Computed values

* LaY2In6 [P6/mmm]: MS-PBEl (remark: doubtful: it includes the strain energy of another functional's geometry) enthalpy of formation -0.55 eV/atom
* KNaCdSnS₄ [I-4]: SCAN+rVV10 (remark: doubtful: it includes the strain energy of another functional's geometry) enthalpy of formation -1.01 eV/atom